First-principles data

## SnPbSi₂CGe₃ [Cm, monoclinic]
HISS results
electronic density of states near the Fermi level (within about 0.2 eV): 0.021 states/eV per atom

## Be4SeTe3 [P-4m2], at 4 GPa
r2SCAN meta-GGA results
remark: without LO-TO splitting
highest optical phonon frequency at Γ: 584 1/cm

## Ta₇W [Cmmm, orthorhombic]
GGA-PBEsol results
remark: without LO-TO splitting
highest optical phonon frequency at Γ: 178 1/cm

## La₆Al₃GaGe₂ [C2, monoclinic]
HSE03 results
electronic density of states near the Fermi level (within about 0.4 eV): 0.760 states/eV per atom
mixing energy relative to La₂AlGa and La₂AlGe in the Amm2 structure: -3.719 meV atom⁻¹

## Rb2MgCl4 [I4/mmm]
r2SCAN+D3(BJ)-ATM results
static dielectric constant: 6.4

## TiRuAl₂ [P6̄m2, hexagonal]
GGA-PBEsol results
average volume per atom: 15.0 Å³/atom

## La₆Sb₃Se₂S [C2/m, monoclinic], ε = +3% along [010], all other strain components zero
r2SCAN meta-GGA results
min. optical phonon freq. at Γ (imag. as negative): 53.00 1/cm

## gallium(III) selenide (Ga₂Se₃) [I4₁md, tetragonal], biaxially strained by +2.4% in the (001) plane
PET-OMAD-S (machine-learned potential) results
strain energy Es: 6.426 meV atom⁻¹
mean in-plane normal stress in the tension-positive convention: 1.497 GPa